crystal, symmetry, theory, NN Fe–O separation [angstrom], NN Bi–O separation [angstrom], NN La–O separation [angstrom], NN Ba–O separation [angstrom]
BaLaBiFeO6, Cm, r2SCAN+U, 2.00, 2.18, 2.44, 2.61